Simulation summary

## H loss from adsorbed cyclopentadienyl to give cyclo[CCHCHCHCH]* and H* on Al-terminated NiAl(100)
RPBE//rev-vdW-DF2 results
remark: a much lower path may exist
activation barrier from the adsorbed reactant: 1.66 eV

## elementary step *CH₃CH(CH₃)NH₂ → *CH₃CH(CH₃)NH + *H on the Ni/Si-terminated (010) facet of NiSi in the cell setting with b < a < c
r²SCAN+rVV10//rev-vdW-DF2 results
remark: the same calculation in rev-vdW-DF2 missed its lab check
activation barrier from the adsorbed reactant: 0.70 eV
energy of the transition state relative to the gas-phase reactant: -1.07 eV

## SiH₃CH₃* → SiH₂CH₃* + H* on Si-terminated C54-TiSi₂(111) with 5.9 I/nm² preadsorbed, surface cell area 1.36 nm²
rev-vdW-DF2 results
remark: this method missed its lab check on clean surfaces' barriers; the layer has a lower arrangement that the search missed; the layer rearranges into a higher form than its reference, and a lower one may exist
activation barrier from the adsorbed reactant: 0.75 eV
energy of the transition state relative to the gas-phase reactant: 0.41 eV

## decomposition of surface-bound CHCCHO to surface-bound CHCCO and hydrogen adatom on Rh(100)
r²SCAN+rVV10//rev-vdW-DF2 results
remark: the same calculation in rev-vdW-DF2 missed its lab check
activation barrier from the adsorbed reactant: 1.01 eV
energy of the transition state relative to the gas-phase reactant: -3.58 eV

## surface reaction cyclo[C(CH₃)CH₂CH₂CH₂CH₂]* → cyclo[C(CH₃)CH₂CH₂CH₂CH]* + H* over the Si-terminated (210) facet of HfSi (axes b < c < a)
optB88-vdW//rev-vdW-DF2 results
remark: the same calculation in rev-vdW-DF2 missed its lab check
activation barrier from the adsorbed reactant: 0.45 eV

## the reaction Al(N(CH3)2)2F* → Al(N(CH3)2)2* + F* on Al/Ru-terminated RuAl(110)
r²SCAN+rVV10//rev-vdW-DF2 results
remark: the same calculation in rev-vdW-DF2 missed its lab check; the slab's lower magnetic state isn't used
activation barrier from the adsorbed reactant: 1.51 eV
energy of the transition state relative to the gas-phase reactant: -1.75 eV

## N₂H₄(ads) → NH₂NH(ads) + H(ads) on Me-amd-precovered (2.5 nm⁻²) Ir(111), 1.61 nm² cell, Me-amd: N,N'-dimethylacetamidinate
RPBE//rev-vdW-DF2 results
activation barrier from the adsorbed reactant: 0.87 eV
reverse activation barrier from the separately adsorbed products: 0.81 eV

## reaction Mo((CH₃)₃CN)2Cl₂* → Mo((CH₃)₃CN)2Cl* + Cl* on Mo(110) precovered with 11.4 H per nm², surface cell area 1.75 nm²
RPBE//rev-vdW-DF2 results
remark: the barrier may be too high, as the path starts above the reactants' lowest state
activation barrier from the adsorbed reactant: 0.60 eV
energy of the transition state relative to the gas-phase reactant: -0.28 eV

## reaction Cu(P(CH3)3)(Cp)* → Cu(P(CH3)3)* + (Cp)* on Al/Cu-terminated θ-CuAl2(101)
r²SCAN+rVV10//rev-vdW-DF2 results
remark: the same calculation in rev-vdW-DF2 missed its lab check; a bond is so stretched that an adsorbate may be little more than its pieces; the saddle has no imaginary mode on a rigid slab
activation barrier from the adsorbed reactant: 0.03 eV

## CHC* dissociation to C2* and H* on the Al/Rh-terminated RhAl(110) surface at a preadsorbed Al coverage of 15.8 nm⁻², surface cell area 1.01 nm²
r²SCAN+rVV10//rev-vdW-DF2 results
remark: the same calculation in rev-vdW-DF2 missed its lab check on clean surfaces' barriers; the surface itself rearranges; an adsorbed state may be short-lived
activation barrier from the adsorbed reactant: 1.26 eV

## Co(CO)₃(NO)* → Co(CO)₃* + NO* on Si-terminated CoSi₂(111) with 2.7 N(CH₃)₂ nm⁻² preadsorbed, surface cell area 1.12 nm²
r²SCAN+rVV10//rev-vdW-DF2 results
remark: the same calculation in rev-vdW-DF2 missed its lab check on clean surfaces' barriers; DFT didn't follow the whole path
activation barrier from the adsorbed reactant: 0.25 eV

## SiH₂Cl₂* → SiH₂Cl* + Cl* elementary reaction on Si-terminated IrSi ((011) facet, axes b < a < c) with an Si precoverage of 7.6 per nm², surface cell area 1.57 nm²
optB88-vdW//rev-vdW-DF2 results
remark: the same calculation in rev-vdW-DF2 missed its lab check on clean surfaces' barriers
activation barrier from the adsorbed reactant: 0.51 eV
energy of the transition state relative to the gas-phase reactant: 0.00 eV

## AlHF₂_ads → AlF₂_ads + H_ads on aluminum-terminated Ni₂Al₃(101̄1)
r²SCAN+rVV10//rev-vdW-DF2 results
remark: the same calculation in rev-vdW-DF2 missed its lab check
activation barrier from the adsorbed reactant: 0.58 eV
energy of the transition state relative to the gas-phase reactant: -2.02 eV

## decomposition of surface-bound CH₃C(CH₂)OH to surface-bound CH₃C(CH)OH and hydrogen adatom on Pt(111)
RPBE//rev-vdW-DF2 results
activation barrier from the adsorbed reactant: 0.82 eV
energy of the transition state relative to the gas-phase reactant: 0.44 eV

## reaction TiCpCl3* → TiCpCl2* + Cl* on Al-terminated Al3Ti(110) precovered with 17.1 Al per nm², surface cell area 1.4 nm²
r²SCAN+rVV10//rev-vdW-DF2 results
remark: the same calculation in rev-vdW-DF2 missed its lab check on clean surfaces' barriers; the path may rise further; only an estimate, as no saddle converged
activation barrier from the adsorbed reactant: 0.14 eV
energy of the transition state relative to the gas-phase reactant: -0.73 eV

## reaction Ru(CH2CHCHCH2)(PhEt)* → Ru(CH2CHCHCH2)* + PhEt* on Ru(10-15) precovered with 11.8 H per nm², 1.69 nm² cell, PhEt: ethylbenzene
RPBE//rev-vdW-DF2 results
remark: an adsorbate's ring lies on the surface, and has nearly left its metal
activation barrier from the adsorbed reactant: 0.15 eV

## MoSi₂(110) surface step SiClF(a) → SiCl(a) + F(a) (tetragonal phase, Mo/Si-terminated)
optB88-vdW//rev-vdW-DF2 results
remark: the same calculation in rev-vdW-DF2 missed its lab check
activation barrier from the adsorbed reactant: 0.88 eV

## the reaction H2O* → OH* + H* on Hf/N-terminated HfN(100)
RPBE//rev-vdW-DF2 results
activation barrier from the adsorbed reactant: 0.40 eV
energy of the transition state relative to the gas-phase reactant: 0.04 eV

## CO₂(ads) → CO(ads) + O(ads) on tetragonal WSi₂(112) (Si termination, O precoverage 12.9 nm⁻²), surface cell area 1.24 nm²
r²SCAN+rVV10//rev-vdW-DF2 results
remark: the same calculation in rev-vdW-DF2 missed its lab check on clean surfaces' barriers; the surface itself rearranges; the layer rearranges into a higher form than its reference, and a lower one may exist; may include a further rebuilding of the surface
activation barrier from the adsorbed reactant: 1.30 eV
reverse activation barrier from the separately adsorbed products: 1.87 eV
energy of the transition state relative to the gas-phase reactant: 0.09 eV
energy of the transition state less that on the clean surface, both relative to the gas: 0.49 eV

## the reaction Ti(N(CH3)2)2(NH3)(Cp)* → Ti(HN(CH3)2)(N(CH3)2)(NH2)(Cp)* on N/Ti-terminated TiN(100)
r²SCAN+rVV10//rev-vdW-DF2 results
remark: the same calculation in rev-vdW-DF2 missed its lab check; only an estimate, as no saddle converged; further bonds break past the saddle
activation barrier from the adsorbed reactant: 1.13 eV

## Si₃H₈* → SiH₃SiHSiH₃* + H* over RuSi(110) in the CsCl structure type, Ru/Si-terminated, carrying 2.1 TMM/nm², 0.97 nm² cell, tmm: trimethylenemethane
rev-vdW-DF2 results
remark: this method missed its lab check on clean surfaces' barriers; an adsorbate has partly split; it may split as it lands; the barrier may be far too high, as the path may not begin at the reactant's lowest pose
activation barrier from the adsorbed reactant: 1.31 eV